r2SCAN predicts that Fe-site Cu ($\mathrm{Cu_{Fe}}$) in ScFe$_{4}$Ga (F-43m) (1 in 16) has a substitution energy of -0.08 eV.

r2SCAN predicts that neutral interstitial O ($\mathrm{O_{i}}$) in Hf$_{4}$GePN$_{2}$ (P-6m2) (32-atom cell, from the pure elements) (remark: doubtful) has a defect formation energy of -2.22 eV.

PBEsol predicts that Cd$_{3}$ZnSTeSe$_{2}$ (Amm2) has a shear modulus (Hill average) of 16.25 GPa, a Young's modulus (Hill average) of 44.06 GPa, a highest zone-centre vibration of the computed cell of 244.5 cm⁻¹, an energy of mixing from Cd3ZnSTe3 and Cd3ZnSSe3 in the Amm2 structure of 23.08 meV/atom, a Poisson's ratio (Hill average) of 0.355 and a longitudinal speed of sound in a polycrystal of 3.632 km/s.

HSE06 predicts that Cu-site Co ($\mathrm{Co_{Cu}}$) (site 2 of 2) in Y$_{2}$Cu$_{2}$Te (P-6m2) (1 in 12) has a substitution energy of 0.84 eV.

LDA predicts that the (0 0 1) LaPb surface (I4$_{1}$/amd) (11.0 Å film) has a work function of 3.19 eV.

r²SCAN+SOC gives the (11-20) ScHfP$_{2}$ surface (R-3m) (12.9 Å film) a work function of 3.85 eV.

r2SCAN predicts that Mn substituting for V in Ta2VFe3 (R-3m) (1 in 4) (remark: doubtful) has a density of states within about 0.4 eV of the Fermi level of 0.821 states/eV per atom, a spin polarisation near the Fermi level of 20.54 %, a net spin moment of the cell of 24.71 μB and a largest spin moment on one atom of 2.584 μB.

HSE06 gives a neutral Zn vacancy ($\mathrm{V_{Zn}}$) (next to 3 Se and 1 Te) in ordered ZnSe$_{0.4}$Te$_{0.6}$ (Imm2) (30-atom cell, from the pure elements) (remark: doubtful: it includes the strain energy of another functional's geometry) a defect formation energy of 3.67 eV.

LAK predicts that HfZrO4 (I41/a) has an energy of mixing from HfO2 and ZrO2 in the P42/nmc structure of 0.652 meV/atom.

N12 gives Al-site Ir ($\mathrm{Ir_{Al}}$) (site 2 of 3) in MoAl$_{5}$ (P6$_{3}$22) (1 in 40) a density of states within about 0.4 eV of the Fermi level of 0.296 states/eV per atom.

BLYP gives YTaN$_{2}$ (R-3m) (remark: doubtful: it includes the strain energy of another functional's geometry) an energy of formation of -1.55 eV per atom.

AM05 predicts that ZnGaSnSb$_{3}$ (Imm2) has a density of states within about 0.4 eV of the Fermi level of 0.106 states/eV per atom.

r2SCAN predicts that Te-site Sb ($\mathrm{Sb_{Te}}$) (next to 4 Hg) in CdHg$_{3}$STe$_{3}$ (Amm2) (16.7% Sb) has a lattice constant a of 4.493 Å, a lattice constant b of 9.112 Å, a lattice constant c of 12.77 Å, a mean distance from the doped site to its 4 nearest neighbours of 2.721 Å and a change in volume per atom of -0.630 %.

MACE-MPA-0 (machine-learned potential) gives mu-Ta$_{6}$Co$_{7}$ a bulk modulus of 221 GPa.

r2SCAN predicts that CsMnInCl$_{6}$ (P312) (remark: doubtful) has a hole mass (harmonic mean over directions) of 4.949 m_e.

PBEsol predicts that the (1 0 0) Lu$_{2}$Cu$_{2}$In surface (P4/mbm) (3.6 Å film) has a density of states within about 0.2 eV of the Fermi level of 0.897 states/eV per atom.

r2SCAN predicts that the (0 0 1) ordered RhAs$_{0.5}$Sb$_{0.5}$ surface (P2$_{1}$/c) (14.4 Å film) has a calculated band gap of 0.00 eV.

PBEsol predicts that the (11-20) surface of Y2PtTe (R3m) (8.3 Å film) has a work function of 3.47 eV.

HSE03 predicts that a (10-10)-oriented film of Ag$_{5}$Al (about 9 Å thick ({11-20} on the underlying hexagonal axes)) has a work function of 4.23 eV.

PET-MAD-S 1.6 (machine-learned potential) predicts that the (001) surface of Y2Sc5N7 (C2/m) (14.3 Å film) has a surface energy of 1.92 J/m².

r2SCAN predicts that the (1 1 0) Sc$_{3}$MnNi$_{2}$ surface (P4/mmm) (6.6 Å film) has a net moment of 0.61 μB per atom.

HSE03 predicts that ZnInGa$_{3}$ (P1) has a density of states within about 0.4 eV of the Fermi level of 0.323 states/eV per atom.

optB88-vdW gives the (100) surface of ScAg8 (I4/mmm) (8.6 Å film) (remark: doubtful: it includes the strain energy of another functional's geometry) a surface energy of 1.08 J/m².

HSEsol predicts that a two-dimensional structure of HfSSe (P2$_{1}$/m) (1 layer) has an electron affinity of 4.93 eV.